BaZn₄ [No. 139] was studied in r²SCAN, where its density equals 6.07 g/cm³, its cohesive energy equals 1.78 eV/atom and its states at Fermi level equals 0.667 per eV per atom.
Within PBE+U, Ni(OH)F [No. 31] is found to have a density of 4.32 g/cm³.
K₂NiVCl₆ [No. 148] was studied in r2SCAN+U, where its density equals 2.85 g/cm³ and its energy above competing phases equals 40 meV/atom.
Co₄Pt [No. 164] was studied in r²SCAN, where its net magnetic moment equals 1.52 μB per atom.
Within r2SCAN+rVV10, ordered Ta₀.₅Nb₀.₅Se₂ [No. 187] is found to have a largest atomic moment of 0.54 μB, a magnetisation of 0.15 T, a size of the spin polarisation at Fermi level of 47 % and a lead of parallel spins over the best other order of 2 meV per magnetic atom.
InPBr [No. 164] was studied in r2SCAN+rVV10, where its calculated excess of a free layer's least direct gap over its band gap equals 0.00 eV, its depth of a free layer's highest filled level below the vacuum's equals 6.73 eV, its step in the vacuum level across a free layer equals 0.00 eV, its calculated excess of a free layer's band gap over the crystal's equals 0.03 eV and its net moment of a free layer equals 0 μB per nm².
Within a study of an altermagnet's splitting in HSE06 (with r2SCAN+U's k-mesh correction), rutile MnO₂ (remark: from a coarse k-mesh) is found to have a mean altermagnetic splitting in HSE06 of 0.099 eV.
NaGaSi2O6 [C2/c] was studied in r²SCAN, where its density equals 3.89 g/cm³, its energy above competing phases equals -20 meV/atom and its cohesive energy equals 5.72 eV/atom.
GdThO₂N [No. 156] was studied in r2SCAN+rVV10, where its calculated band gap equals 3.26 eV.
cubic elpasolite Cs₂NaYF₆ was studied in HSE06, where its calculated least direct gap equals 9.45 eV.
YOCl [No. 129] was studied in HSE06+D3, where its calculated least direct gap equals 6.38 eV, its density equals 4.79 g/cm³ and its energy above competing phases equals -111 meV/atom.
Cs₂BiInI₆ [No. 225] was studied in r2SCAN+rVV10, where its net magnetic moment equals 0.00 μB per atom.
Within r2SCAN+rVV10, Zn3CrS4 [I222] is found to have a density of 3.99 g/cm³, an energy above competing phases of 120 meV/atom and a cohesive energy of 3.48 eV/atom.
Ba2CeSnO6 [I4/m] was studied in r²SCAN, where its density equals 6.67 g/cm³, its energy above competing phases equals -24 meV/atom and its cohesive energy equals 5.80 eV/atom.
Within r²SCAN, Cs2Sn5Xe3S10 [P-1] is found to have a density of 4.47 g/cm³, an energy above competing phases of 50 meV/atom and a cohesive energy of 2.94 eV/atom.
Within r2SCAN+rVV10, Cs₂CaYBr₆ [No. 187] is found to have a density of 4.10 g/cm³, an energy above competing phases of 43 meV/atom and a cohesive energy of 3.80 eV/atom.
Within r²SCAN, LaPCl [No. 14] is found to have an electronic permittivity by r2SCAN of 7.82.
LaOI [P4/nmm] was studied in vdW-DF-cx, where its net magnetic moment equals 0.00 μB per atom.
Li₂SrSi₂ [No. 139] was studied in PBE, where its volume equals 21.2 Å³ per atom.
NbVO₃(OH) [No. 9] was studied in r2SCAN+rVV10, where its largest atomic moment equals 1.88 μB, its magnetisation equals 0.50 T and its lead of parallel spins over the best other order equals 2.1 meV per magnetic atom.
Mn₂MoAl [No. 225] was studied in r²SCAN, where its density equals 6.68 g/cm³, its cohesive energy equals 4.06 eV/atom and its states at Fermi level equals 0.41 per eV per atom.
BaZn₂Sb₂ [No. 62] (non-spin-polarized) was studied in r²SCAN, where its density equals 6.09 g/cm³ and its cohesive energy equals 2.69 eV/atom.
Measurements on KHS (B22, R-3m) find a density of 1.71 g/cm³. KHS [No. 11] was studied in r²SCAN, where its density equals 1.73 g/cm³, its energy above competing phases equals -170 meV/atom and its cohesive energy equals 2.96 eV/atom.
RuB [No. 63] was studied in r²SCAN, where its formation energy equals -0.25 eV per atom.